DFT results

Crystal, Symmetry, Theory, Energy above this phase of the most stable alternative polymorph from a structure search [meV/atom]
sodium triborate, No. 15, "a search for other structures (r2SCAN+rVV10, from learned potentials' guesses)", 18